## amorphous form of InGaZnO₄, O atom (bonded to 2 In and 1 Ga at 1.80 to 2.39 Å), quenched structure 3, no defects
r2SCAN with semicore states results
remark: such values missed their lab check; a learned potential made the glass
¹⁷O QCC (C_Q): 4.35 MHz